Calculated properties

## monoclinic Cd3ZnBa4O4Se4 (Pm, monoclinic)
PW91 results
theoretical band-gap energy: 0.6 eV

## monoclinic scandium gallium aluminum nitride (Sc3Ga2Al3N8) (Pm, monoclinic)
HSE06 hybrid DFT results
theoretical band-gap energy: 4.1 eV

## trigonal GaIn2PAs2(11-20) slab (P3m1, trigonal), 6.3 Å film
DFT (PBE) results
theoretical band-gap energy: 0.6 eV

## CoNiAsSb (P3m1), (11-20) surface, 7.4 Å film
DFT-LDA results
theoretical band-gap energy: 0.0 eV